tetragonal BaCu$_{4}$As$_{3}$ (barium copper arsenide) (P4/mmm, tetragonal) by r²SCAN → reflectance (450 nm) 21 %, reflectance (550 nm) 35 %, reflectance (633 nm) 53 %, reflectance (650 nm) 54 %